Simulation summary

Bi4Sb2Se9 (C2/m) by BLYP+D3 (remark: doubtful: it includes the strain energy of another functional's geometry) → energy of mixing from Bi2Se3 and Sb2Se3 in the P-3m1 structure -0.673 meV/atom
BiSbSe3 (Cm) by rev-vdW-DF2 → energy of mixing from Bi2Se3 and Sb2Se3 in the P-3m1 structure -0.748 meV/atom